DFT results

optB86b-vdW gives V$_{Al}^{0}$ in Al (27 atoms/cell) (remark: doubtful: the k-mesh, or the interpolation on it, may be too coarse) a density of states within about 0.4 eV of the Fermi energy of 0.374 states/eV per atom.